First-principles data

CuBeGaSe₃ (Cm) | HSE06 | phonon thermal conductivity along a at 300 K from the BTE with HSE06 force constants 9.29 W/m-K | HSE06 phonon thermal conductivity in the b direction at 300 K from Boltzmann transport theory 10.94 W/m-K | lattice part of the thermal conductivity parallel to c at 300 K (Boltzmann transport theory, HSE06 hybrid DFT) 8.58 W/m-K | phonon mean free path at 50% cumulative lattice thermal conductivity at 300 K (BTE, HSE06) 147.6 nm | directionally averaged lattice thermal conductivity κL of the isotopically pure crystal at 300 K from the HSE06 phonon BTE 9.82 W/m-K | fractional four-phonon scattering rate Γ4/Γ_tot of heat-carrying phonons at 300 K from the HSE06 Boltzmann transport equation (BTE) 11.2 %
SbO(AsO₄) (P2₁2₁2₁) | HSE06 | phonon thermal conductivity along a at 300 K from the BTE with HSE06 force constants 7.14 W/m-K | HSE06 phonon thermal conductivity in the b direction at 300 K from Boltzmann transport theory 2.67 W/m-K | lattice part of the thermal conductivity parallel to c at 300 K (Boltzmann transport theory, HSE06 hybrid DFT) 3.65 W/m-K | phonon mean free path at 50% cumulative lattice thermal conductivity at 300 K (BTE, HSE06) 34.5 nm | directionally averaged lattice thermal conductivity κL of the isotopically pure crystal at 300 K from the HSE06 phonon BTE 4.51 W/m-K | fractional four-phonon scattering rate Γ4/Γ_tot of heat-carrying phonons at 300 K from the HSE06 Boltzmann transport equation (BTE) 18.5 %
GdGaO3 (Pnma) | HSE06 (remark: without scattering by spins) | phonon thermal conductivity along a at 300 K from the BTE with HSE06 force constants 5.78 W/m-K | HSE06 phonon thermal conductivity in the b direction at 300 K from Boltzmann transport theory 6.71 W/m-K | lattice part of the thermal conductivity parallel to c at 300 K (Boltzmann transport theory, HSE06 hybrid DFT) 6.90 W/m-K | directionally averaged lattice thermal conductivity κL of the isotopically pure crystal at 300 K from the HSE06 phonon BTE 6.52 W/m-K | lattice thermal conductivity along the most conductive direction at 300 K from the Boltzmann transport equation with HSE06 6.90 W/m-K
Ca₃Al₂P₄ (C2/c) | HSE06 | phonon thermal conductivity along a at 300 K from the BTE with HSE06 force constants 2.70 W/m-K | HSE06 phonon thermal conductivity in the b direction at 300 K from Boltzmann transport theory 2.69 W/m-K | lattice part of the thermal conductivity parallel to c at 300 K (Boltzmann transport theory, HSE06 hybrid DFT) 2.21 W/m-K | phonon mean free path at 50% cumulative lattice thermal conductivity at 300 K (BTE, HSE06) 23.9 nm | directionally averaged lattice thermal conductivity κL of the isotopically pure crystal at 300 K from the HSE06 phonon BTE 2.54 W/m-K | fractional four-phonon scattering rate Γ4/Γ_tot of heat-carrying phonons at 300 K from the HSE06 Boltzmann transport equation (BTE) 14.9 %
CaNiAs₂O₇ (P2₁/c) | HSE06 (remark: without scattering by spins) | phonon thermal conductivity along a at 300 K from the BTE with HSE06 force constants 2.28 W/m-K | HSE06 phonon thermal conductivity in the b direction at 300 K from Boltzmann transport theory 1.92 W/m-K | lattice part of the thermal conductivity parallel to c at 300 K (Boltzmann transport theory, HSE06 hybrid DFT) 2.06 W/m-K | directionally averaged lattice thermal conductivity κL of the isotopically pure crystal at 300 K from the HSE06 phonon BTE 2.02 W/m-K | lattice thermal conductivity along the most conductive direction at 300 K from the Boltzmann transport equation with HSE06 2.37 W/m-K
GaAlAsP (R3m) | HSE06 | phonon thermal conductivity along a at 300 K from the BTE with HSE06 force constants 53.05 W/m-K | HSE06 phonon thermal conductivity in the b direction at 300 K from Boltzmann transport theory 53.05 W/m-K | lattice part of the thermal conductivity parallel to c at 300 K (Boltzmann transport theory, HSE06 hybrid DFT) 46.88 W/m-K | phonon mean free path at 50% cumulative lattice thermal conductivity at 300 K (BTE, HSE06) 290.2 nm | directionally averaged lattice thermal conductivity κL of the isotopically pure crystal at 300 K from the HSE06 phonon BTE 52.38 W/m-K | fractional four-phonon scattering rate Γ4/Γ_tot of heat-carrying phonons at 300 K from the HSE06 Boltzmann transport equation (BTE) 8.2 %
γ-nickel orthosilicate | HSE06 (remark: without scattering by spins) | phonon thermal conductivity along a at 300 K from the BTE with HSE06 force constants 26.12 W/m-K | HSE06 phonon thermal conductivity in the b direction at 300 K from Boltzmann transport theory 26.12 W/m-K | lattice part of the thermal conductivity parallel to c at 300 K (Boltzmann transport theory, HSE06 hybrid DFT) 26.12 W/m-K | directionally averaged lattice thermal conductivity κL of the isotopically pure crystal at 300 K from the HSE06 phonon BTE 26.76 W/m-K | largest principal value of the lattice thermal conductivity tensor at 300 K (HSE06) 26.12 W/m-K
alpha-B2O3 (P3121) | HSE06 | phonon thermal conductivity along a at 300 K from the BTE with HSE06 force constants 8.69 W/m-K | HSE06 phonon thermal conductivity in the b direction at 300 K from Boltzmann transport theory 8.69 W/m-K | lattice part of the thermal conductivity parallel to c at 300 K (Boltzmann transport theory, HSE06 hybrid DFT) 3.57 W/m-K | phonon mean free path at 50% cumulative lattice thermal conductivity at 300 K (BTE, HSE06) 8.5 nm | directionally averaged lattice thermal conductivity κL of the isotopically pure crystal at 300 K from the HSE06 phonon BTE 7.21 W/m-K | fractional four-phonon scattering rate Γ4/Γ_tot of heat-carrying phonons at 300 K from the HSE06 Boltzmann transport equation (BTE) 15.0 % [expt.: B2O3 (amorphous): thermal conductivity 0.52 W/(m K) (298 K, hot-wire), thermal conductivity 0.58 W/(m K) (300 K)]
ScAlO3 perovskite (Pnma) | HSE06 | phonon thermal conductivity along a at 300 K from the BTE with HSE06 force constants 10.83 W/m-K | HSE06 phonon thermal conductivity in the b direction at 300 K from Boltzmann transport theory 10.09 W/m-K | lattice part of the thermal conductivity parallel to c at 300 K (Boltzmann transport theory, HSE06 hybrid DFT) 11.67 W/m-K | phonon mean free path at 50% cumulative lattice thermal conductivity at 300 K (BTE, HSE06) 38.3 nm | directionally averaged lattice thermal conductivity κL of the isotopically pure crystal at 300 K from the HSE06 phonon BTE 10.90 W/m-K | fractional four-phonon scattering rate Γ4/Γ_tot of heat-carrying phonons at 300 K from the HSE06 Boltzmann transport equation (BTE) 8.0 %
Lu₂O₂S (lutetium oxysulfide) (P-3m1) | HSE06 | phonon thermal conductivity along a at 300 K from the BTE with HSE06 force constants 15.67 W/m-K | HSE06 phonon thermal conductivity in the b direction at 300 K from Boltzmann transport theory 15.67 W/m-K | lattice part of the thermal conductivity parallel to c at 300 K (Boltzmann transport theory, HSE06 hybrid DFT) 9.87 W/m-K | phonon mean free path at 50% cumulative lattice thermal conductivity at 300 K (BTE, HSE06) 48.2 nm | directionally averaged lattice thermal conductivity κL of the isotopically pure crystal at 300 K from the HSE06 phonon BTE 13.78 W/m-K | 4ph share of heat-carrying phonon scattering at T = 300 K in HSE06 5 %
MgMn5O8 (I-4m2) | HSE06 (remark: without scattering by spins) | phonon thermal conductivity along a at 300 K from the BTE with HSE06 force constants 16.17 W/m-K | HSE06 phonon thermal conductivity in the b direction at 300 K from Boltzmann transport theory 16.17 W/m-K | lattice part of the thermal conductivity parallel to c at 300 K (Boltzmann transport theory, HSE06 hybrid DFT) 8.83 W/m-K | directionally averaged lattice thermal conductivity κL of the isotopically pure crystal at 300 K from the HSE06 phonon BTE 13.75 W/m-K | lattice thermal conductivity along the most conductive direction at 300 K from the Boltzmann transport equation with HSE06 16.17 W/m-K
Ag₂HgGeTe₄ (I-4) | HSE06 | phonon thermal conductivity along a at 300 K from the BTE with HSE06 force constants 0.80 W/m-K | HSE06 phonon thermal conductivity in the b direction at 300 K from Boltzmann transport theory 0.80 W/m-K | lattice part of the thermal conductivity parallel to c at 300 K (Boltzmann transport theory, HSE06 hybrid DFT) 0.77 W/m-K | phonon mean free path at 50% cumulative lattice thermal conductivity at 300 K (BTE, HSE06) 55.4 nm | directionally averaged lattice thermal conductivity κL of the isotopically pure crystal at 300 K from the HSE06 phonon BTE 0.79 W/m-K | fractional four-phonon scattering rate Γ4/Γ_tot of heat-carrying phonons at 300 K from the HSE06 Boltzmann transport equation (BTE) 26.8 %